{"formula": "BaTa2As2O11", "sg": "R-3m", "case": "+4.5% shear strain between [1-100] and [11-20]", "xc": "HSE06", "theoretical band gap [eV]": 4.25}
{"formula": "Mn3FeB3C", "sg": "Pm", "case": "+0.8% biaxial strain in the (001) plane", "xc": "PBEsol+DMFT", "theoretical band gap [eV]": 0.00}
{"formula": "Zn8SSe2Te5", "sg": "Pmm2", "xc": "LC-ωPBE", "remark": "doubtful: differences from other cells or methods may come from unequal k-meshes, smearings or other settings", "theoretical band gap [eV]": 6.15}
{"formula": "Ti2MoS6", "case": "sheet", "xc": "HSE06", "theoretical band gap [eV]": 0.00}
{"formula": "C10H18Br2N4S2Sn", "sg": "P-1", "case": "-1.2% uniaxial strain along [010]", "xc": "HISS", "remark": "doubtful: the cell's symmetry or starting geometry may have kept it from a lower structure", "theoretical band gap [eV]": 4.92}
{"formula": "C12H4At4Se2S4", "sg": "P-1", "xc": "HSE06", "theoretical band gap [eV]": 0.00}
{"formula": "Y2Pt", "sg": "Pnma", "xc": "vdW-DF2", "theoretical band gap [eV]": 0.00}
{"formula": "SnCd2S2Se", "sg": "I4mm", "xc": "vdW-DF3-opt2", "theoretical band gap [eV]": 0.00}